Simulation summary

In5Al3P4Sb4 in R3m by LDA → formation energy -0.2 eV per atom
SiAsS3 in C2/m by LDA (VWN) (remark: doubtful) → mean electron effective mass 0.54 electron masses
MoFe3B4 in Pm by r²SCAN → density of states within about 0.4 eV of the Fermi level 0.442 states/eV per atom, spin polarisation near the Fermi level -40.82 %, largest spin moment on one atom 2.559 μB
Hf2Ti2Al3 in P6/mmm, +3% uniaxial strain along [1-100] by LDA → density of states within about 0.2 eV of the Fermi level 0.532 states/eV per atom
MnCo2B4 in Immm, spins parallel by r²SCAN → largest spin moment on one atom 2.054 μB
C2H5NO2 in P1, at 4 GPa by mBEEF (remark: doubtful: it includes the strain energy of another functional's geometry) → enthalpy relative to the P31 structure 1.87 meV/atom
SrCoSb in P63/mmc, on the lattice of SrPdSb by SevenNet-0 (machine-learned potential) → shear modulus (Hill average) 18.22 GPa, Young's modulus (Hill average) 46.29 GPa, elastic constant C11 67.85 GPa, elastic constant C12 24.63 GPa, elastic constant C13 22.75 GPa, elastic constant C33 38.66 GPa
ZrWSnS6 in P3m1 by HSE06 → density of states within about 0.2 eV of the Fermi level 0.130 states/eV per atom